Calculated properties

## hydroxylated (001) surface of anatase TiO₂, bearing 4.7 terminal OH groups per square nanometre, reaction O-TiI3* + H2O → O-TiI2(OH)* + HI (co-reactant's ligand exchange; following O-H* + TiI4 → O-TiI3* + HI; the grafted Ti is bonded to one O and one OH of the surface), A = 1.28 nm² per surface cell
r²SCAN+rVV10 results
bond distance of the new Ti-O bond in the product state: 1.76 angstrom
bond distance of the new H-O bond in the product state: 0.97 angstrom

## AlN(101̄0) passivated with one OH group per top-layer Al and one H atom per top-layer N, reaction O-H* + TiCl4 → O-TiCl3* + HCl (first ligand exchange), in-plane supercell area of 0.93 nm²
r²SCAN+rVV10 results
remark: other bonds change too
final-state Ti–O bond length (new bond): 2.13 angstrom